- CdHgSTe (No. 156): DFT-HSE06 calculated bandgap energy 0.35 eV
- Ga2TeS (P63mc), +2.4% biaxial strain in the (0001) plane, other dimensions held: v2-sregTM calculated bandgap energy 0.97 eV
- Cd2SPo (I-42d): DFT-HSE06 calculated bandgap energy 0.74 eV
- Pb2AgBr5 (No. 15), at 1.5 GPa: PBEsol0+SOC calculated bandgap energy 3.01 eV
- AlInMgTe4 (No. 82), +1% uniaxial strain along [100]: PBE0-1/3 calculated bandgap energy 3.36 eV
- RuCoYP2 (No. 22): r2SCAN-L calculated bandgap energy 0.00 eV
- PbIrNb (No. 216): DFT-HSE06 calculated bandgap energy 1.39 eV
- Cu3Au-type Ni3Pt: PBEsol+DMFT calculated bandgap energy 0.00 eV